{"formula": "copper mercury indium sulfide CuHg2InS4", "sg": "Pmn2_1", "xc": "DFT (r2SCAN)", "absolute value of eQV_zz/h at the indium nucleus [MHz]": 37.4, "highest pure quadrupole resonance frequency of indium [MHz]": 6.17}
{"formula": "lanthanum yttrium phosphide La5YP6", "sg": "C2/m", "xc": "r2SCAN+rVV10", "ratio of absorption cross-section to particle volume for a small sphere suspended in water at wavelengths of 400 to 700 nm [μm²/μm³]": 10, "ratio of absorption cross-section to particle volume for a small sphere suspended in water at wavelengths of 700 to 1350 nm [μm²/μm³]": 4.7}
{"formula": "sodium manganese palladium oxide Na2Mn2PdO6", "sg": "C2/m", "xc": "hybrid DFT (HSE06)", "theoretical smallest valence-to-conduction band separation at the same k-point [eV]": 2.66}
{"formula": "monazite-type yttrium phosphate", "xc": "DFT (r2SCAN)", "m_h* (∥ b) [m₀]": 2.6, "valence-band hole effective mass at an angle of 7° to c [m₀]": 7.2, "valence-band hole effective mass at an angle of 7° to the reciprocal axis a* [m₀]": 17}
{"formula": "RbPmMgBr6", "sg": "P-31c", "xc": "r2SCAN+rVV10", "energy separation ΔE to the next valence band [eV]": 0.00}
{"formula": "intermetallic YCuGa2", "sg": "Cmcm", "xc": "DFT (r2SCAN)", "Drude plasma energy ħΩ_p [eV]": 5.43, "Fermi-surface rms average of v_F [×10⁵ m/s]": 6.83, "ρλ [×10⁻¹⁶ Ω m²]": 12.0, "smallest intraband plasma frequency [eV]": 4.78, "ω_p,max [eV]": 5.77, "product of resistivity and electron mean free path along the most favourable axis [×10⁻¹⁶ Ω m²]": 10.4}
{"formula": "intermetallic Y2Al", "sg": "Pnma", "xc": "DFT (r2SCAN)", "Y 4d projected DOS at the Fermi level (states/eV per Y atom)": 0.93, "Al 3p projected DOS at the Fermi level (states/eV per Al atom)": 0.30}
{"formula": "intermetallic TiCu4Zn3", "sg": "P4/mmm", "xc": "DFT (r2SCAN)", "⟨q_Bader⟩(Ti) [e]": 1.37, "⟨q_Bader⟩(Cu) [e]": -0.41, "⟨q_Bader⟩(Zn) [e]": 0.08}